First-principles data

At the PET-OMATPES, in a cluster expansion on structures that the potential relaxed and DFT didn't level, trigonal FePd10Al (P3m1, #156) (pair: Fe Pd) (remark: from a poor fit) shows a share of antisites at 1000 K by a learned potential's cluster expansion of 90.9 % and an ordering energy by a learned potential's cluster expansion of 4 meV per atom.